Simulation summary

r²SCAN gives HoNi4Au (space group F-43m) a Re εr at 633 nm wavelength of -10 and an imaginary part of the dielectric function at 633 nm of 25.

r²SCAN gives Hf3AuC (space group #63) a Re εr at 633 nm wavelength of -1.5 and an imaginary part of the dielectric function at 633 nm of 18.

r²SCAN gives YMg2Pt (space group #63) a Re εr at 633 nm wavelength of -7.5 and an imaginary part of the dielectric function at 633 nm of 18.

r²SCAN gives Ca2IrGe3 (space group #69) a Re εr at 633 nm wavelength of -1.7 and an imaginary part of the dielectric function at 633 nm of 11.

r²SCAN predicts that LuOs2 (space group P63/mmc) has a Re εr at 633 nm wavelength of -2.0 and an imaginary part of the dielectric function at 633 nm of 35.

r²SCAN gives potassium-intercalated graphite (KC8) a Re εr at 633 nm wavelength of -1.7 and an imaginary part of the dielectric function at 633 nm of 0.49.

r²SCAN gives Ti4Nb4Ru (space group #69) a Re εr at 633 nm wavelength of -3.0 and an imaginary part of the dielectric function at 633 nm of 23.

r²SCAN predicts that Ca2CuAg (space group #123) has a Re εr at 633 nm wavelength of -9.0 and an imaginary part of the dielectric function at 633 nm of 10.

r²SCAN predicts that Ti3Ni4Si4 (space group #71) has a Re εr at 633 nm wavelength of 4.8 and an imaginary part of the dielectric function at 633 nm of 25.

r²SCAN gives BaPdPtZn (space group R3m) a Re εr at 633 nm wavelength of -1.4 and an imaginary part of the dielectric function at 633 nm of 8.2.

r²SCAN predicts that TiNbNi (space group #46) has a Re εr at 633 nm wavelength of -10 and an imaginary part of the dielectric function at 633 nm of 26.

r²SCAN gives MnAgZn (space group #129) a Re εr at 633 nm wavelength of -8.1 and an imaginary part of the dielectric function at 633 nm of 13.

r²SCAN predicts that CaNiRhGa2 (space group #119) has a Re εr at 633 nm wavelength of -6.4 and an imaginary part of the dielectric function at 633 nm of 19.

r²SCAN gives Ni4IrGa5 (space group #123) a Re εr at 633 nm wavelength of -1.1 and an imaginary part of the dielectric function at 633 nm of 11.

r²SCAN predicts that YMg14Cu (space group #187) has a Re εr at 633 nm wavelength of -23 and an imaginary part of the dielectric function at 633 nm of 14.

r²SCAN predicts that ZrFeZn4 (space group #216) has a Re εr at 633 nm wavelength of -0.74 and an imaginary part of the dielectric function at 633 nm of 22.